First-principles data

According to GGA-PBEsol, tetragonal Ga$_{2}$YLaS$_{6}$ (P4/mmm, no. 123) has an energy of formation of -1.0 eV/atom.